Simulation summary

Calculations on CH₃C(CH₃)N adsorbed on the Al-terminated θ-CuAl₂(001) surface with r²SCAN+rVV10//rev-vdW-DF2 (remark: the same calculation in rev-vdW-DF2 missed its lab check) yield a ΔE_form with CH₄, NH₃ and H₂ gases as the energy reference of 1.79 eV.
Calculations on the intermediate (IM) on the aqueous-phase pathway for Ta–O bond breaking by NH₃ in the TaO(OH)₂-OTaO(OH)₂ cluster model of Ta₂O₅ (3 further explicit waters, etchant at 1 mol/L, a path on which the metal first binds the new group; at this point: with the bond whole and a new group other than water on the metal) with ωB97M-V/SMD//B3LYP-D4 yield a Ta(central)–O(leaving) Wiberg index of 0.99, an IAO partial charge of the central Ta of 1.96 e, a q_IAO(leaving O) of -0.81 e and a Wiberg bond order of the new Ta–N bond of 0.34.